Computed values

PBEsol (partly with r2SCAN force constants) + T-matrix and Boltzmann transport gives Ge on C's site in 4H-SiC (P63mc) (4H polytype, hexagonal (h) C site, neutral, 1e20 defects/cm³, averaged over directions) (remark: the same calculation in r2SCAN missed its lab check) a κ_L (300 K, boundary MFP 20 nm) of 24.1 W/(m K), a κ_L (300 K, boundary MFP 100 nm) of 49.8 W/(m K) and a κ_L (300 K, boundary MFP 1000 nm) of 84.7 W/(m K).